{"compound": "otherwise hydrogen-terminated Si(001) 2x1 surface", "system": "reaction Cl* + H* → HCl(g) (recombinative desorption) with one atom from each of two neighbouring top atoms that aren't dimerised (GeH-Cl and GeH-H), 2.36 nm² cell", "method": "ωB97M-V//r²SCAN+rVV10 with a CCSD(T) cluster correction", "remark": "r2SCAN+rVV10 missed its lab check on barriers; a higher saddle may lie on the way; a lower path may exist; the surface rearranged as it relaxed", "activation energy Ea [eV]": 1.94, "ΔE‡_rev (adsorbed products) [eV]": 1.69}
{"compound": "α-cristobalite SiO2(101) with 4.9 single silanols per nm²", "system": "reaction Y-O-H* + Hf(NMe2)4 → Y-O-Hf(NMe2)3* + HNMe2 (next cycle's ligand exchange; following O-H* + YCp3 → O-Y(C5H5)2* + CpH and then O-Y(C5H5)2* + H2O → O-Y(C5H5)(OH)* + CpH and then O-Y(C5H5)(OH)* + H2O → O-Y(OH)2* + CpH; the grafted Y is bonded to three O and one OH of the surface), 1.63 nm² cell", "method": "r²SCAN+rVV10", "remark": "this method missed its lab check on barriers; a barrierless path may exist; a lower path may exist; a surface group had already gained or lost an atom, unlike in the equation; the reference surface relaxed to a lower form; the starting fragment isn't quite the equation's", "activation energy from the adsorbed state [eV]": 0.23, "TS energy vs. separated reactants [eV]": -1.51, "ΔE‡_rev (adsorbed products) [eV]": 0.97}